DFT results

[LAK on r2SCAN geometries] amorphous InGaZnO4 of low density (4.75 g/cm³), O atom (bonded to 2 In, 1 Ga and 1 Zn; to 2 In and 1 Ga without the defect; 3.99 Å from the defect) at interstitial H (charge +1; as a hydroxyl; nearest metals Zn at 2.4 Å, In at 2.5 Å, Zn at 2.6 Å, Ga at 3.3 Å and Ga at 3.7 Å) (remark: such values missed their lab check; a learned potential made the glass): C_Q (e²qQ/h) of ¹⁷O = 2.14 MHz
[HSE06 on r2SCAN geometries] Ga₂O₃ with an amorphous structure, O atom (bonded to 4 Ga at 1.90 to 2.30 Å), defect-free quenched configuration #3 (remark: such values missed their lab check; a learned potential made the glass): C_Q (e²qQ/h) of ¹⁷O = 3.97 MHz
[r2SCAN with semicore states] In-Ga-Zn oxide (amorphous, 4:2:3 metal atomic ratio), O atom (bonded to 3 Ga at 1.86 to 1.94 Å), defect-free quenched configuration #3 (remark: such values missed their lab check; a learned potential made the glass): C_Q (e²qQ/h) of ¹⁷O = 4.40 MHz
[HSE06 on r2SCAN geometries] amorphous In-Ga-O with In:Ga = 1:5, O atom (bonded to 1 In and 3 Ga; 3.26 Å from the defect) at an O vacancy (charge +2; the missing O was bonded to 3 Ga; nearest metals Ga at 2.0 Å, Ga at 2.2 Å, Ga at 2.3 Å, Ga at 3.2 Å and Ga at 3.9 Å) (remark: such values missed their lab check; a learned potential made the glass): C_Q (e²qQ/h) of ¹⁷O = -1.63 MHz
[HSE06 on r2SCAN geometries] In-Ga-Zn oxide (amorphous, 3:1:2 metal atomic ratio), O atom (bonded to 2 In and 2 Zn at 1.94 to 2.17 Å), defect-free quenched configuration #2 (remark: such values missed their lab check; a learned potential made the glass): C_Q (e²qQ/h) of ¹⁷O = 4.24 MHz
[r2SCAN] amorphous Ga-Zn-O with Ga:Zn = 1:1, O atom (bonded to 4 Zn; 3.13 Å from the defect) at an O vacancy (charge +2; the missing O was bonded to 2 Ga and 2 Zn; nearest metals Ga at 2.5 Å, Zn at 2.6 Å, Zn at 3.0 Å, Ga at 3.1 Å and Zn at 3.1 Å) (remark: such values missed their lab check; a learned potential made the glass): C_Q (e²qQ/h) of ¹⁷O = 1.98 MHz, ηQ = 0.29
[r2SCAN] amorphous In-Zn-O with In:Zn = 1:5, O atom (bonded to 5 Zn at 2.04 to 2.13 Å), defect-free quenched configuration #1 (remark: such values missed their lab check; a learned potential made the glass): C_Q (e²qQ/h) of ¹⁷O = 1.35 MHz, ηQ = 0.20
[HSE06 on r2SCAN geometries] In-Ga-Zn oxide (amorphous, 1:2:1 metal atomic ratio), O atom (bonded to 1 In and 2 Ga; 2.78 Å from the defect) at an O vacancy holding one H (charge -1; as H on metal; the missing O was bonded to 1 In, 2 Ga and 1 Zn; nearest metals Zn at 1.8 Å, In at 2.2 Å, Ga at 2.4 Å, Ga at 3.1 Å and Zn at 3.4 Å) (remark: such values missed their lab check; a learned potential made the glass; it may ionize in a larger cell; metals trap two of the electrons, and in HSE06 such forms are almost never as stable as charge +1): C_Q (e²qQ/h) of ¹⁷O = 5.70 MHz
[HSE06 on r2SCAN geometries] In-Ga-Zn oxide (amorphous, 5:1:3 metal atomic ratio), O atom (bonded to 1 In and 3 Zn; 3.24 Å from the defect) at an O vacancy holding one H (charge +1; as H on metal; the missing O was bonded to 1 Ga and 2 Zn; nearest metals Ga at 1.8 Å, Zn at 2.0 Å, Zn at 2.3 Å, Zn at 2.9 Å and Zn at 3.2 Å) (remark: such values missed their lab check; a learned potential made the glass; the sign means little, as η is near 1): C_Q (e²qQ/h) of ¹⁷O = -4.60 MHz
[HSE06 on r2SCAN geometries] amorphous In-Ga-Zn oxide (In:Ga:Zn = 3:1:1), O atom (bonded to 3 In; 3.96 Å from the defect) at an O vacancy (charge +2; the missing O was bonded to 2 In and 1 Ga; nearest metals Ga at 1.9 Å, In at 2.2 Å, In at 2.2 Å, In at 3.4 Å and In at 3.8 Å) (remark: such values missed their lab check; a learned potential made the glass; includes a lasting rearrangement of the glass): C_Q (e²qQ/h) of ¹⁷O = -3.08 MHz
[r2SCAN with semicore states] In-Ga-Zn oxide (amorphous, 1:3:6 metal atomic ratio), O atom (bonded to 1 Ga and 2 Zn at 1.79 to 1.97 Å) (the lower in coupling of 2 such), defect-free quenched configuration #2 (remark: such values missed their lab check; a learned potential made the glass): C_Q (e²qQ/h) of ¹⁷O = -5.09 MHz
[r2SCAN] amorphous In-Ga-Zn oxide (In:Ga:Zn = 1:1:2), O atom (bonded to 1 In, 1 Ga and 2 Zn; 3.07 Å from the defect) at interstitial H (charge -1; as a hydroxyl; nearest metals Ga at 2.5 Å, In at 2.7 Å, Ga at 2.8 Å, In at 3.0 Å and Zn at 3.1 Å) (remark: such values missed their lab check; a learned potential made the glass; the structure isn't a minimum in HSE06; metals trap two of the electrons, and in HSE06 such forms are almost never as stable as charge +1; includes a lasting rearrangement of the glass): C_Q (e²qQ/h) of ¹⁷O = 2.48 MHz, ηQ = 0.10
[r2SCAN] In-Ga-Zn oxide (amorphous, 1:3:2 metal atomic ratio), O atom (bonded to 1 In, 1 Ga and 1 Zn at 1.86 to 2.14 Å), defect-free quenched configuration #5 (remark: such values missed their lab check; a learned potential made the glass): C_Q (e²qQ/h) of ¹⁷O = 5.41 MHz, ηQ = 0.49
[r2SCAN] amorphous In-Ga oxide (In:Ga = 3:1), O atom (bonded to 3 In and 1 Ga; 2.76 Å from the defect) at interstitial H (charge -1; as a hydroxyl; nearest metals In at 2.7 Å, In at 2.7 Å, In at 2.7 Å, Ga at 2.8 Å and In at 3.2 Å) (remark: such values missed their lab check; a learned potential made the glass; metals trap two of the electrons, and in HSE06 such forms are almost never as stable as charge +1; includes a lasting rearrangement of the glass): C_Q (e²qQ/h) of ¹⁷O = 2.63 MHz, ηQ = 0.30
[r2SCAN] In-Ga-Zn oxide (amorphous, 4:1:1 metal atomic ratio), O atom (bonded to 2 In and 1 Zn; 2.40 Å from the defect) at interstitial H (charge -1; as H on metal; nearest metals In at 1.9 Å, In at 2.2 Å, In at 2.5 Å, In at 2.6 Å and Zn at 3.2 Å) (remark: such values missed their lab check; a learned potential made the glass; usually not the lowest form at this charge; includes a lasting rearrangement of the glass): C_Q (e²qQ/h) of ¹⁷O = 3.84 MHz, ηQ = 0.21
[r2SCAN] In₂O₃ with an amorphous structure, O atom (bonded to 4 In at 2.22 to 2.38 Å), defect-free quenched configuration #1 (remark: such values missed their lab check; a learned potential made the glass): C_Q (e²qQ/h) of ¹⁷O = -2.25 MHz, ηQ = 0.76